{"formula": "norbergite-type Fe3BO6", "xc": "r²SCAN+U", "largest spin magnetic moment in an atom-centered sphere [Bohr magnetons]": 3.89, "avg. spin splitting (VBM − 1 eV to VBM) [eV]": 0.022, "average spin splitting within 1 eV above the conduction band minimum [eV]": 0.006, "E(best non-AM order) − E(best AM order) [meV per magnetic atom]": 7.6}
{"formula": "BiPt5Co", "sg": "P4/mmm, tetragonal", "xc": "DFT (r2SCAN)", "largest spin magnetic moment in an atom-centered sphere [Bohr magnetons]": 2.35}
{"formula": "PtAc3O6", "sg": "P2/m, monoclinic", "xc": "DFT (r2SCAN)", "largest spin magnetic moment in an atom-centered sphere [Bohr magnetons]": 0.41}
{"formula": "Ir9RhFe2", "sg": "P4/mmm, tetragonal", "xc": "DFT (r2SCAN)", "largest spin magnetic moment in an atom-centered sphere [Bohr magnetons]": 3.23}
{"formula": "FeMgCuF6", "sg": "P4_2nm, tetragonal", "xc": "r²SCAN+U", "largest spin magnetic moment in an atom-centered sphere [Bohr magnetons]": 3.57, "E(best non-AM order) − E(best AM order) [meV per magnetic atom]": -14}
{"formula": "K3FeTe2O9", "sg": "P-3m1", "xc": "r²SCAN+U", "largest spin magnetic moment in an atom-centered sphere [Bohr magnetons]": 4.02}
{"formula": "Fe3Ba2HP6O22", "sg": "P-1, triclinic", "xc": "r²SCAN+U", "largest spin magnetic moment in an atom-centered sphere [Bohr magnetons]": 4.06}
{"formula": "BaMnS2O8", "sg": "C2/m, monoclinic", "xc": "r²SCAN+U", "largest spin magnetic moment in an atom-centered sphere [Bohr magnetons]": 4.24}
{"formula": "RhNaKCl6", "sg": "P312, trigonal", "xc": "r²SCAN+rVV10", "largest spin magnetic moment in an atom-centered sphere [Bohr magnetons]": 0.57}
{"formula": "Ga4PdCo3", "sg": "Pmmm, orthorhombic", "xc": "DFT (r2SCAN)", "largest spin magnetic moment in an atom-centered sphere [Bohr magnetons]": 1.14}
{"formula": "ScCuNa2F7", "sg": "Pnma, orthorhombic", "xc": "r²SCAN+U", "largest spin magnetic moment in an atom-centered sphere [Bohr magnetons]": 0.81, "avg. spin splitting (VBM − 1 eV to VBM) [eV]": 0.004, "average spin splitting within 1 eV above the conduction band minimum [eV]": 0.001, "E(best non-AM order) − E(best AM order) [meV per magnetic atom]": 0.0}
{"formula": "RuCaO4", "sg": "Pbcn, orthorhombic", "xc": "DFT (r2SCAN)", "largest spin magnetic moment in an atom-centered sphere [Bohr magnetons]": 0.84, "E(best non-AM order) − E(best AM order) [meV per magnetic atom]": -3.3}